[LDA on r2SCAN+rVV10 geometries] a free-standing (101) film of 6 cation layers cut from rutile (P42/mnm) GeO2, 2×1 cell, with 2 H2O taken up on each face per 46 Å² cell (remark: not checked against measurements): energy relative to the bulk rutile (P42/mnm) phase and free H2O at 0 K = 88.9 meV per cation
[r2SCAN on r2SCAN+rVV10 geometries] I41/amd TiO₂ (anatase) as a freestanding (112) slab 6 cation layers thick, with 1 H2O taken up on each face per 29 Å² cell (remark: not checked against measurements; these methods wrongly put other TiO2 phases below rutile): energy relative to the bulk rutile (P42/mnm) phase and free H2O at 0 K = 50.8 meV per cation, energy of the crystal that it was cut from relative to the bulk rutile (P42/mnm) phase = -42.5 meV per cation